Computed values

GGA-PBEsol predicts that ordered W$_{0.5}$Mo$_{0.5}$Ru$_{3}$ (P-6m2, no. 187) (+1% isotropic strain within the (0001) plane) has a lattice constant a of 5.495 Å, a lattice constant c of 4.290 Å, a density of 13.12 g/cm³, a mean distance to the nearest neighbour of 2.667 Å, a shortest distance from Ru to its first shell of neighbours of 2.666 Å and a longest distance from Ru to its first shell of neighbours of 2.755 Å. r²SCAN predicts that cristobalite-like boron orthophosphate ((001) biaxial strain, ε$_{∥}$ = +2.25%, ε$_{⊥}$ = 0) has an energy relative to the unstrained cell of 2.718 meV/atom and a mean in-plane stress, positive in tension of 2.509 GPa. rev-vdW-DF2 predicts that TaWSe4 (P-6m2) has a volume of 21.3 Å³/atom. r²SCAN gives Ga$_{6}$PNAs$_{3}$Sb (Cm, no. 8) a density of states within about 0.4 eV of the Fermi level of 0.066 states/eV per atom.